Simulation summary

According to ωB97M-V/C-PCM//B3LYP-D4, the wet-etch step in which aqueous OH⁻ breaks the In-O bond of the In$_{2}$O$_{3}$ cluster model In(OH)$_{2}$(H$_{2}$O)-OIn(OH)$_{2}$(H$_{2}$O) (3 further explicit waters, etchant at 1 mol/L, hydrolysis) (remark: this method missed its lab check; includes the metal's uptake of water; the metal may hold too few waters; forms with a further bridge, which can be much lower, were left out) has a relative Gibbs energy of the pre-reactive complex (25 °C, separated reactants as zero) of -94.8 kJ/mol, a free energy barrier to In–O bond breaking measured from the isolated reactants at 25 °C of -69.0 kJ/mol and a Gibbs free energy of the product complex relative to the separated reactants at 25 °C of -69.5 kJ/mol.